1. cubic ScAu2In(110) (Fm-3m): r2SCAN+rVV10 surface energy σ 1.31 J/m2
2. monoclinic TlPb2O2Cl3(11-2) (C2/m): optB86b-vdW surface energy σ 0.38 J/m2
3. rhombohedral Hf2IrAl3(10-11) (R-3m): r2SCAN surface energy σ 1.96 J/m2
4. La4Sn3Sb8 (C2/m), (100) surface, another cut: r2SCAN+rVV10 surface energy σ 0.77 J/m2
5. chalcopyrite CuAlS2 (I-42d), (211) surface: r2SCAN surface energy σ 0.81 J/m2
6. cubic TiFeOsSi(311) (F-43m), no spin: r2SCAN (remark: may be polar) surface energy σ 3.30 J/m2
7. tetragonal BaY2BeO5(001) (I4/mcm): r2SCAN surface energy σ 1.01 J/m2
8. orthorhombic LiBaPt(001) (Pnma): r2SCAN surface energy σ 0.59 J/m2
9. tetragonal SrO2 (strontium peroxide) (I4/mmm), (001)-oriented surface: r2SCAN+rVV10 surface energy σ 0.47 J/m2
10. SrTh3Ni4 (Pmmn), (001) surface: r2SCAN+rVV10 surface energy σ 0.40 J/m2